Simulation summary

Calculations on monoclinic Cu₄NiSn intermetallic (C2) with MACE-MPA-0 (machine-learned potential) yield a shear modulus (Hill average) of 39.72 GPa, a Young's modulus (Hill average) of 107.9 GPa, a Poisson's ratio (Hill average) of 0.358, a longitudinal speed of sound in a polycrystal of 4.474 km/s, a transverse speed of sound in a polycrystal of 2.106 km/s and an elastic Debye temperature of 297.6 K.
Calculations on trigonal TiNb₃Pd₁₂ intermetallic (P-3m1) with SevenNet-0 (machine-learned potential) yield a shear modulus (Hill average) of 40.64 GPa, a Young's modulus (Hill average) of 113.8 GPa, an elastic constant C11 of 252.4 GPa, an elastic constant C12 of 164.3 GPa, an elastic constant C13 of 152.8 GPa and an elastic constant C33 of 265.4 GPa.
Calculations on Fr3HF2 (P-3m1) with PET-MAD-S 1.6+D3(BJ) (machine-learned potential) yield a shear modulus (Hill average) of 10.42 GPa, a Young's modulus (Hill average) of 27.01 GPa, an elastic constant C11 of 35.16 GPa, an elastic constant C12 of 14.64 GPa, an elastic constant C13 of 15.99 GPa and an elastic constant C33 of 34.76 GPa.
With CHGNet 0.3.0 (machine-learned potential), we obtain for monoclinic In₂NbSbO₈ (P2) a shear modulus (Hill average) of 43.87 GPa, a Young's modulus (Hill average) of 118.2 GPa, a Poisson's ratio (Hill average) of 0.347, a longitudinal speed of sound in a polycrystal of 5.457 km/s, a transverse speed of sound in a polycrystal of 2.644 km/s and an elastic Debye temperature of 380.0 K.